Computed values

Q: What does harmonic transition-state theory on rev-vdW-DF2 give for the reaction Ru(PhEt)(chd)* → Ru(cyclo[C(CHCH3)CHCHCHCHCH])(chd)* + H* on Ru(10-11) (PhEt: ethylbenzene, chd: 1,3-cyclohexadiene) (remark: this method missed its lab check on barriers)?
A: The log10 k_f(200 °C) in s⁻¹ is 10.0, the log10 k_f(300 °C) in s⁻¹ is 10.6, the log10 k_f(400 °C) in s⁻¹ is 11.0, the log10 of the reverse rate constant in s⁻¹ at 300 °C, per site at unit coverages is -20.6 and the log10 of the reaction probability per gas-surface collision at 300 °C is 0.0.